{"compound": "TaNbWMo", "space_group": "Cmm2", "system": "neutral Ta-on-W antisite, 36-atom cell, from the pure elements", "method": "PBEsol", "E_form [eV]": 0.0}
{"compound": "TiTe", "space_group": "I41md", "system": "neutral Te interstitial, 36-atom cell, Te-rich", "method": "BEEF-vdW", "E_form [eV]": 5.2}